Calculated properties

Nb₃S₃Se₃Ta in Pm; HSE06 hybrid DFT; V/N: 19 Å³ per atom